At the r2SCAN+rVV10 level, a shorted capacitor of wurtzite Ga0.67Sc0.33N (0001) between Ir(111) electrodes (8 cation planes thick, ordered alloy with zigzag chains of the rarer cation, fcc Ir strained to fit the film, abrupt single-domain model, at the interface that the polarization points away from) (remark: not checked against measurements) shows an areal density of contacts between nitrogen in the film and iridium in the electrode of 12.9 per nm², a minimum distance between N in the film and Ir in the electrode of 2.07 angstrom, a mean interfacial bond length between film N and electrode Ir of 2.19 angstrom, an areal density of contacts between gallium in the film and iridium in the electrode of 9.4 per nm², a minimum distance between Ga in the film and Ir in the electrode of 2.72 angstrom and a mean interfacial bond length between film Ga and electrode Ir of 2.96 angstrom.